Computed values

| Formula | Symmetry | System | Theory | Remark | ΔEf relative to the most stable C site (Al-rich limit set by E_f = 0 for a native defect) [eV] | ΔEf relative to the most stable C site (Ta-rich limit set by E_f = 0 for a native defect) [eV] | Relative formation energy of C (most stable site = 0) at chemical potentials midway between the two limits [eV] |
|---|---|---|---|---|---|---|---|
| Al3Ta (tantalum trialuminide) | I4/mmm, tetragonal | C at an interstitial site paired with a missing Al atom (C_{i}–V_{Al}), vacancy on the 4d Al site, D022 structure | r²SCAN | not checked against measurements | 1.59 | 0.77 | 1.18 |